Calculated properties

Calculations on the reaction O-H* + Ru(EtCp)2 → O-Ru(EtCp)* + EtCpH (Ru(EtCp)2 = bis(ethylcyclopentadienyl)ruthenium) at a full inhibitor layer of dichlorodimethylsilane (bound by SiMe2Cl2 + H* → SiC2H6Cl* + HCl; 2.8 per nm²) on amorphous SiO2 with 4.1 OH per nm² (1.45 nm² cell) with HSE06-D3(BJ)//r2SCAN+rVV10 (remark: not checked against measurements; one patch of a glass that a learned potential made; the slab has a lower form) yield a transition-state energy relative to the separated reactants of 1.86 eV, an E_TS − E_IS, with the adsorbed state as initial state (IS) of 2.55 eV, a ΔE_r for forming the adsorbed products from the non-interacting reactants of 1.46 eV and an overall energy change of reaction from isolated reactants to isolated products of 2.21 eV.